crystal & case & functional & remark & P_min (q = -2, EF at VBM), lowest principal value of the elastic dipole tensor Pij (P > 0 for expansion) [eV] & elastic dipole tensor, middle principal component, q = -2, EF at VBM, positive if the defect expands the lattice [eV] & largest principal value of the elastic dipole tensor in charge state -2 with the Fermi level at the VBM (positive for lattice expansion) [eV] \\
\hline
4H-CSi & V_Si-H_i, in its lowest form at each charge & DD-r²SCAN & not checked against measurements & 1.0 & 4.0 & 12.8 \\